[PBEsol on HSE06 geometries] wurtzite gallium mononitride, Si–N defect pair (Si_Ga–N_i), charge +1, spin 1/2, about Cs symmetry, nucleus: Ga with 4 N at 1.93 to 1.95 Å, 4.55 Å from the atom with the most spin, mean of 2 alike: quadrupole coupling eQVzz/h of ⁶⁹Ga = -5.36 MHz, net spin on the atom (in its Voronoi cell) = 0.003 electrons